Q: What does r2SCAN give for Cs2Hg3F8 (space group C2/m)?
A: The shortest Hg–F distance is 2.28 Å and the shortest Cs–F distance is 2.91 Å.

Q: What does r2SCAN give for tetragonal AcSF (space group P4/nmm)?
A: The shortest Ac–F distance is 2.67 Å and the shortest Ac–S distance is 3.03 Å.

Task: estimate the r2SCAN result for monoclinic Cu2NiGeSe4 (space group C2).
Answer: shortest Ni–Se distance 2.36 Å, shortest Cu–Se distance 2.38 Å and shortest Ge–Se distance 2.41 Å

Q: What does r2SCAN give for monoclinic Sr4InSi (space group C2/c)?
A: The shortest Sr–Si distance is 3.16 Å and the shortest Sr–In distance is 3.49 Å.

Q: What does r²SCAN+rVV10 give for monoclinic AsP (space group C2/m)?
A: The dNN(P–P) is 2.28 Å and the shortest As–P distance is 2.37 Å.

Q: What does r2SCAN give for monoclinic Nb4CS5 (space group C2/m)?
A: The shortest Nb–C distance is 2.12 Å and the shortest Nb–S distance is 2.44 Å.

Q: What does r2SCAN give for tetragonal Ni4Al3Si (space group P4/mmm)?
A: The shortest Ni–Si distance is 2.38 Å and the shortest Ni–Al distance is 2.46 Å.

Q: What does r²SCAN+rVV10 give for tetragonal SrBi2Sb (space group P4/mmm)?
A: The dNN(Bi–Bi) is 3.45 Å and the shortest Sr–Sb distance is 3.45 Å.

Q: What does r2SCAN give for Sc2Pt4Ga3 (space group C2/m)?
A: The shortest Pt–Ga distance is 2.46 Å and the shortest Sc–Pt distance is 2.72 Å.

Q: What does r2SCAN give for orthorhombic Sc3Ru2Cu (space group Cmmm)?
A: The shortest Sc–Ru distance is 2.74 Å and the shortest Sc–Cu distance is 2.78 Å.

Q: What does r2SCAN give for orthorhombic NpO2Cl2 (space group Pnma)?
A: The shortest Np–O distance is 1.72 Å and the shortest Np–Cl distance is 2.69 Å.

Q: What does r²SCAN+rVV10 give for orthorhombic GdBi3O4Cl4 (space group Pmm2)?
A: The shortest Bi–O distance is 2.26 Å, the shortest Gd–O distance is 2.34 Å, the shortest Gd–Cl distance is 2.91 Å and the shortest Bi–Cl distance is 3.07 Å.

Q: What does r2SCAN give for orthorhombic Nd2ThS5 (space group Pnma)?
A: The shortest Th–S distance is 2.73 Å and the shortest Nd–S distance is 2.88 Å.

Q: What does r²SCAN+U give for tetragonal CaFeO2 (space group P-42_1m)?
A: The shortest Fe–O distance is 2.00 Å and the shortest Ca–O distance is 2.35 Å.

Task: estimate the r2SCAN result for rhombohedral Sc2Au4ZnGa (space group R-3m).
Answer: shortest Au–Zn distance 2.79 Å, shortest Sc–Au distance 2.81 Å and shortest Au–Ga distance 2.85 Å

Q: What does r2SCAN give for orthorhombic Sc4Sb3As (space group Cmmm)?
A: The shortest Sc–As distance is 2.81 Å and the shortest Sc–Sb distance is 2.89 Å.

Task: estimate the r²SCAN+rVV10 result for TlSrScBr6 (space group P-31c).
Answer: shortest Sc–Br distance 2.66 Å, shortest Sr–Br distance 3.03 Å and shortest Tl–Br distance 3.26 Å

Task: estimate the r²SCAN+U result for cubic Fr2CeAgBr6 (space group Fm-3m).
Answer: shortest Ag–Br distance 2.85 Å, shortest Ce–Br distance 2.90 Å and shortest Fr–Br distance 4.07 Å

Q: What does r2SCAN give for orthorhombic ZrTi2Al (space group Cmcm)?
A: The dNN(Ti–Ti) is 2.76 Å, the shortest Ti–Al distance is 2.87 Å and the shortest Zr–Ti distance is 2.95 Å.

Q: What does r²SCAN+rVV10 give for orthorhombic CsYZnTe2Se (space group Cmcm)?
A: The shortest Zn–Se distance is 2.58 Å, the shortest Zn–Te distance is 2.62 Å, the shortest Y–Se distance is 2.90 Å and the shortest Cs–Se distance is 3.71 Å.

Q: What does r2SCAN give for trigonal K3Tl(SeO4)2 (space group P-3m1)?
A: The shortest Se–O distance is 1.63 Å, the shortest K–O distance is 2.51 Å and the shortest Tl–O distance is 2.69 Å.

Q: What does r²SCAN+rVV10 give for monoclinic C2H6CdO6 (space group P2_1/c)?
A: The shortest H–O distance is 0.98 Å, the shortest H–C distance is 1.10 Å, the shortest C–O distance is 1.26 Å and the shortest Cd–O distance is 2.26 Å.

Task: estimate the r2SCAN result for orthorhombic V5Rh6Si (space group Immm).
Answer: shortest Rh–Si distance 2.47 Å, shortest V–Rh distance 2.51 Å and dNN(V–V) 2.60 Å

Task: estimate the r²SCAN+rVV10 result for triclinic C18H16Cl2 (space group P-1).
Answer: shortest C–H distance 1.08 Å, dNN(C–C) 1.34 Å and shortest C–Cl distance 1.75 Å

Q: What does r2SCAN give for tetragonal GaHfSe (space group P4/nmm)?
A: The dNN(Ga–Ga) is 2.58 Å and the shortest Hf–Se distance is 2.75 Å.

Task: estimate the r2SCAN result for TaFe4Al (space group F-43m).
Answer: dNN(Fe–Fe) 2.38 Å, shortest Fe–Al distance 2.80 Å and shortest Ta–Fe distance 2.80 Å

Q: What does r²SCAN+rVV10 give for trigonal C4H6EuN3O7 (space group P3_221)?
A: The shortest O–H distance is 0.96 Å, the shortest C–O distance is 1.25 Å, the dNN(N–N) is 1.32 Å, the shortest C–N distance is 1.35 Å and the shortest Eu–O distance is 2.34 Å.

Task: estimate the r2SCAN result for LaThN2 (space group R-3m).
Answer: shortest Th–N distance 2.53 Å and shortest La–N distance 2.71 Å

Q: What does r2SCAN give for tetragonal YScPdAg (space group P4mm)?
A: The shortest Sc–Pd distance is 2.85 Å, the shortest Sc–Ag distance is 2.94 Å and the shortest Y–Pd distance is 3.06 Å.

Q: What does r2SCAN give for tetragonal TiRh2Zn (space group P4/mmm)?
A: The shortest Ti–Rh distance is 2.62 Å and the shortest Rh–Zn distance is 2.63 Å.

Q: What does r2SCAN give for NbFe2Ni8 (space group C2/m)?
A: The shortest Fe–Ni distance is 2.45 Å, the dNN(Ni–Ni) is 2.45 Å and the shortest Nb–Ni distance is 2.55 Å.

Q: What does r2SCAN give for Nb2S (space group C2/m)?
A: The shortest Nb–S distance is 2.50 Å.